Computed values

Task: estimate the LAK ΔSCF on r2SCAN geometries result for an O atom (neighbours In at 2.19 Å (which has 6 O), In at 2.19 Å (5 O), In at 2.23 Å (5 O), In at 2.50 Å (6 O), In at 2.54 Å (5 O); 2.64 Å from the defect) at interstitial H (charge -1; as H on metal; nearest metals In at 1.7 Å, In at 2.0 Å, Ga at 2.6 Å, Ga at 2.7 Å and Ga at 3.5 Å) in amorphous In-Ga-Zn oxide (In:Ga:Zn = 3:2:1) (remark: not checked against measurements; a learned potential made the glass; usually not the lowest form at this charge; without the cell's charged background, about 0.2 eV higher per unit of positive charge).
Answer: ΔEB(O 1s) with respect to the pristine-film O average -0.19 eV

Q: What does r2SCAN + Landauer transport give for NiAl (CsCl structure) Σ3 (112)[1-10] STGB containing P substituted for Al (boundary loaded with 4.98 solute atoms per nm²) (remark: this method missed its lab check on pure metals' clean boundaries; may not be converged)?
A: The increase in resistance-area product over the clean boundary is 0.283 fΩ m², the Sharvin-corrected specific resistance is 0.574 fΩ m², the ⟨R⟩, average electron reflection probability is 37.5 % and the G/A (Landauer) is 0.6540 ×10¹⁵ S/m².

Q: What does r2SCAN-D4//ωB97X-D3(BJ) give for the gas-phase dissociative electron attachment e⁻ + (CF3)2C=CH2 → CF3CCH2⁻ + CF3 (parent molecule: hexafluoroisobutene) (remark: not checked against measurements)?
A: The 0 K thermochemical threshold energy is 2.44 eV.

Task: estimate the scalar-relativistic r2SCAN result for an isolated pair of neutral C and Sn atoms (lowest electronic state found, relative to the separate atoms) (remark: not checked against measurements).
Answer: pair potential V(r) at r = 1.6 Å -0.276 eV and pair potential V(r) at r = 1.8 Å -2.776 eV

Q: What does LAK on r2SCAN geometries give for an O atom (bonded to 2 In and 1 Ga at 1.80 to 2.24 Å) in amorphous In-Ga-Zn-O (In:Ga:Zn = 4:2:3) (non-defective cell, melt-quench realization 3) (remark: such values missed their lab check; a learned potential made the glass)?
A: The nuclear quadrupole coupling constant C_Q of ¹⁷O is 4.51 MHz.

Task: estimate the r2SCAN-D4//ωB97X-D3(BJ) result for the gas-phase dissociative electron attachment e⁻ + Mo(EtCp) → Mo + EtCp⁻ (remark: not checked against measurements).
Answer: 0 K thermochemical threshold energy 0.42 eV

Q: What does transition-state theory on HSE06-D3(BJ)//r2SCAN+rVV10 give for HfI4 adsorbed on a full inhibitor layer of acetylacetone (enol) (bound by Hacac + NH2* → C5H7O2* + NH3; 3.4 per nm²), less one molecule per cell, on a-Si3N4 surface bearing 4.3 NH2 groups and 4.3 NH groups per nm² (lateral cell area: 1.16 nm²) (remark: not checked against measurements; one patch of a glass that a learned potential made; the slab has a lower form; with estimated vibrations)?
A: The Arrhenius activation energy of molecular desorption at 250 °C is 1.74 eV, the log10 of the rate constant for non-dissociative desorption in s⁻¹ at 150 °C is -2.5, the log10 of the rate constant for non-dissociative desorption in s⁻¹ at 250 °C is 1.5 and the log10 of the rate constant for non-dissociative desorption in s⁻¹ at 350 °C is 4.2.

Task: estimate the rev-vdW-DF2//r2SCAN+rVV10 result for SiH3(NiPr2) on Si-CH3-terminated α-cristobalite SiO2(101) (4.9 Si-CH3 per nm²) (intact molecule, surface coverage 0.61 nm^-2) (remark: not checked against measurements).
Answer: Ead (negative values indicate attraction to the surface) -0.40 eV

Task: estimate the r2SCAN+rVV10 result for single Zr atom on freestanding pristine monolayer 1H-MoS2 (remark: this method missed its lab check; a lower state that displaces an atom of the sheet isn't counted).
Answer: binding energy at the most stable site, relative to the free atom (positive = bound) 2.96 eV and formation energy at the most stable site, referenced to bulk Zr 3.00 eV

Task: estimate the RPBE ΔSCF on r2SCAN+rVV10 geometries result for an N atom (bonded to 3 C and Al) of intact adsorbed AlH3(NMe3) on clean NiSi(010) (Pnma setting, b the shortest axis) (adsorbate coverage of 0.89 per nm²) (remark: its lab check passed, but had no case like this; the thin slab distorts; the surface is metastable, as it has a lower form; at best metastable, as a reacted form is lower; the hole is probably overscreened in this small cell).
Answer: N 1s BE (vs. EF, one-point calibration to experiment) 402.09 eV

Task: estimate the HSE06 ΔSCF on r2SCAN+rVV10 geometries result for a Si atom (in SiH3; bonded to 3 H, and to Si of the surface) of reacted SiH4 (split into SiH3 (on Si) and H (on Si)) on adsorbate-free Si(100) with buckled Si-Si dimers in a p(2×2) arrangement (adsorbate coverage of 0.85 per nm²) (remark: not checked against measurements; other products may be lower).
Answer: EB(Si 2p3/2) − EB(Si 2p3/2 of Si bonded to 4 H in gas-phase SiH4) -1.81 eV

Q: What does optB88-vdW//r2SCAN+rVV10 give for the reaction O-[C6H11]* + HfCp(NMe2)3 → O-Hf(C5H5)(NMe2)2* + [C6H11]NMe2 (HfCp(NMe2)3 = (cyclopentadienyl)tris(dimethylamido)hafnium) at a full inhibitor layer of 3-hexyne (bound by hexyne + H* → C6H11*; 2.5 per nm²), less one molecule per cell, on OH-terminated amorphous HfO2 (6.7 OH nm⁻²) (lateral cell area: 1.19 nm²) (remark: not checked against measurements; one patch of a glass that a learned potential made)?
A: The ΔEr for forming the adsorbed products from the non-interacting reactants is -2.10 eV and the overall energy change of reaction from isolated reactants to isolated products is -1.25 eV.

Task: estimate the r2SCAN-D4//ωB97X-D3(BJ) result for the gas-phase dissociative ionization e⁻ + B(SiH3) → B + SiH3⁺ + 2 e⁻ (remark: not checked against measurements; a structure keeps a stray imaginary mode).
Answer: 0 K thermochemical threshold energy 10.84 eV

Task: estimate the rev-vdW-DF2//r2SCAN+rVV10 result for the reaction Al(C2H5)* + F* + C2H6(g) → Al(C2H5)2* + HF(g) at a top Al atom (originally bonded to 5 F) on amorphous-phase AlF3 (lateral cell area of 1.39 nm²) (remark: not checked against measurements; a state may be metastable; one site of one small amorphous model).
Answer: energy change on ligand uptake 2.96 eV

Q: What does r2SCAN-D4//ωB97X-D3(BJ) give for electron-attachment-induced SiH3O loss from gas-phase ZrCl3(OSiH3) giving ZrCl3⁻ (remark: not checked against measurements; a ground state's spin is unsure)?
A: The 0 K thermochemical threshold energy is 4.25 eV.

Task: estimate the r²SCAN result for Gd+Nb co-substituted HfO2 with the tetragonal P42/nmc structure (cation-site fractions: 12.5% Gd, 12.5% Nb) (fully relaxed Hf24Gd4Nb4O64 supercell, one special quasi-random structure) (remark: the same calculation in r2SCAN+rVV10 missed its lab check).
Answer: relative energy (polar Pca2_1 phase = 0) -1.6 meV per formula unit

Task: estimate the HSE06 (relaxed in HSE06) result for chlorine incorporated in place of oxygen in a low-density amorphous InGaZnO4 network (mass density 5.53 g/cm³) (remark: a learned potential made the glass; not checked against measurements; some of its traps are shallow in r2SCAN, and may ionise in a larger cell).
Answer: standard deviation of the ε(+1/-1) transition level across defect sites 0.11 eV

Task: estimate the r2SCAN+rVV10 on rescaled r2SCAN geometries result for a F_i center in AlMo3 [Pm-3n] (another low-lying interstitial site, fluorine adjacent to 1 aluminum and 3 molybdenum atoms, 1.47 Å from the nearest aluminum position in the perfect crystal) (remark: not checked against measurements).
Answer: energy relative to the most stable r2SCAN site (F with 1 Al and 3 Mo neighbors) excluding zero-point energy 0.07 eV

Task: estimate the ωB97M-V without VV10//ωB97X-D3(BJ) result for gaseous InMe2(NC4H8) (name: dimethyl(pyrrolidino)indium) (remark: not checked against measurements).
Answer: rotationally averaged electronic polarisability in the static limit 17.9 Å3

Task: estimate the LDA result for ZrO2 in the polar orthorhombic Pca2_1 structure with Al replacing 6.25% and Ga replacing 6.25% of the cations, charge-balanced by vacancies on 3.12% of the O sites (mechanically free, single Zr28Al2Ga2O62 SQS, monodomain, long axis as 1, polarization as 3, sign of P taken from the fluorite reference) (remark: not checked against measurements; the polar phase is strongly distorted).
Answer: d33 -6.0 pm/V, d31 14.4 pm/V, d32 -5.6 pm/V, d15 1.7 pm/V, d24 25.9 pm/V and clamped-film piezoelectric coefficient d33,f along c -4.23 pm/V

Q: What does r2SCAN+rVV10//rev-vdW-DF2 give for the reaction dmbd* → CH3C(CH)C(CH2)CH3* + H* on Ru(10-15) (dmbd: 2,3-dimethylbutadiene) (remark: not checked against measurements)?
A: The ΔE_rxn (species adsorbed separately) is 0.10 eV.

Task: estimate the PBEsol on HSE06 geometries result for a Si dangling bond (backed by two Ge and one Si) (charge 0; spin moment 1 μB; 0.6 Å into the Si0.75Ge0.25 from the Si0.75Ge0.25/SiO2 interface at the channel's lower face; nearest its centre are Si at 0.0 Å, Ge at 2.4 Å and Ge at 2.4 Å) in a stack of HfO2/SiO2 dielectric stack on the (001) surface of Si0.75Ge0.25 constrained in plane to the Si lattice constant (remark: atoms' shifts narrowly missed their lab check; one small model of the interface; the alloy is an ordered stand-in).
Answer: defect-induced O 1s core-level binding energy shift (initial-state approximation, mean of 2 atoms at 3.6 Å from the defect centre) -0.03 eV, defect-induced Si 2p core-level binding energy shift (initial-state approximation, mean of 3 atoms at 3.7 Å from the defect centre) -0.04 eV, defect-induced initial-state Si 2p CLS of a single atom at 3.9 Å from the centre of the defect -0.04 eV, defect-induced initial-state Si 2p CLS of a single atom at 4.0 Å from the centre of the defect -0.03 eV and defect-induced initial-state O 1s CLS of a single atom at 4.0 Å from the centre of the defect -0.03 eV

Task: estimate the HISS result for a vacant C site near the SiO2/4H-SiC interface, SiO2 on both polar faces (distance 0.6 Å into the 4H-SiC layer from interface 2, 4H-SiC C-face (000-1) / SiO2, site with 4 bonds to Si) (remark: one site in one model; the same calculation in HSE06 missed its lab check).
Answer: U_eff = E(q+1) + E(q−1) − 2E(q) at q = -1 0.26 eV

Task: estimate the HISS result for missing N atom near the interface of a Si3N4 film on Si(001) (2.1 Å into the amorphous Si3N4 from interface 1, total charge +2, reaction: H in the N vacancy → the vacancy + H on a nearby anion) (remark: one path at one site in one model; the products have a lower arrangement; not checked against measurements).
Answer: energy difference between final and initial states, E_f − Ei 1.05 eV

Task: estimate the HSE result for a V_Mg center in MgO (charge +2, spin 2, about D4h symmetry, nucleus: O with 5 Mg at 2.07 to 2.10 Å, 3.0 Å from the atom with the most spin, mean of 2 alike) (remark: HSE06, which gave the structure, may spread the hole too far).
Answer: smallest-magnitude principal value of the ¹⁷O hyperfine tensor 0.80 MHz, ¹⁷O HFC principal value Aii (second largest in magnitude) 0.80 MHz, largest-magnitude principal value of the ¹⁷O hyperfine tensor -19.5 MHz and A_iso^core(¹⁷O) 7.72 MHz

Task: estimate the PBE0-D3(BJ)//ωB97X-D3(BJ) result for the gas-phase ion-pair formation e⁻ + SnCl2(NMe2) → SnCl(NMe2)⁺ + Cl⁻ + e⁻ (remark: not checked against measurements; a structure keeps a stray imaginary mode).
Answer: 0 K thermochemical threshold energy 6.53 eV

Task: estimate the r2SCAN+rVV10 result for SiH4/InAs(110), clean surface (intact molecule, surface coverage 0.64 nm^-2) (remark: this method missed its lab check).
Answer: Ead (negative values indicate attraction to the surface) -0.33 eV

Task: estimate the rev-vdW-DF2 result for interstitial fluorine just below the silicon-terminated (112) surface of tetragonal WSi2 (F coverage of 1.2 atoms/nm², most favorable site at most 2.15 Å beneath the surface).
Answer: height of the fluorine atom over the uppermost atoms of the pristine surface -2.16 Å, nearest F–Si separation 1.78 Å, nearest F–W separation 2.20 Å and net Bader charge of F -0.92 e

Q: What does GGA-PBEsol give for layer-ordered wurtzite GaN with Sc on 41.7% of cation sites, filling one basal plane after the next adjacent one (free of stress, Ga28Sc20N48 per cell, coherent 180° polarization switching through the hexagonal layered form) (remark: the same calculation in r2SCAN+rVV10 missed its lab check; real films switch at far lower fields)?
A: The intrinsic switching field from the maximum slope of the energy path, forward is 19.5 MV/cm and the intrinsic coercive field for backward switching, from the steepest slope of the energy path is 16.2 MV/cm.

Q: What does r2SCAN-D4//ωB97X-D3(BJ) give for the gas-phase dissociative electron attachment e⁻ + InH(OiPr) → In(OiPr) + H⁻ (remark: not checked against measurements)?
A: The 0 K thermochemical threshold energy is 0.35 eV.

Task: estimate the r²SCAN result for an O atom (bonded to 4 Zn; 2.13 Å from the defect) at an O vacancy holding one H (charge -1; as H on metal; the missing O was bonded to 4 Zn; nearest metals Zn at 1.6 Å, Zn at 1.8 Å, Zn at 1.9 Å, Zn at 2.1 Å and Zn at 2.9 Å) in a-GaZnO (Ga:Zn = 1:2) (remark: not checked against measurements; a learned potential made the glass; it may ionize in a larger cell; metals trap two of the electrons, and in HSE06 such forms are almost never as stable as charge +1; without the cell's charged background, about 0.2 eV higher per unit of positive charge; with the core hole its sign may differ).
Answer: initial-state O 1s core-level binding energy shift relative to the O average in the defect-free film -0.25 eV and initial-state ΔBE(O 1s) vs. the same atom without the defect -0.29 eV

Q: What does transition-state theory on r2SCAN+rVV10 give for the reaction MoCl5 → MoCl4* + Cl* at a full inhibitor layer of acetylacetone (enol) (bound by Hacac + OH* → C5H7O2* + H2O; 3.1 per nm²) on OH-terminated amorphous Ta2O5 (4.7 OH nm⁻²) (1.27 nm² slab cell, gas phase at 10 Pa) (remark: not checked against measurements; from a constrained structure, not a true saddle; one patch of a glass that a learned potential made; other bonds change too; the slab has a lower form; with estimated vibrations)?
A: The Arrhenius activation energy of the reaction from the adsorbed state at 400 °C is 0.57 eV, the log₁₀ of the Arrhenius prefactor for the surface reaction starting from the adsorbed state, in s⁻¹, at 400 °C is 13.2, the log10 of the surface reaction rate constant relative to the adsorbed state, k in s⁻¹, T = 400 °C is 9.0 and the log10 of the gross forward rate per site in s⁻¹ at 400 °C, not corrected for the reverse reaction is 3.1.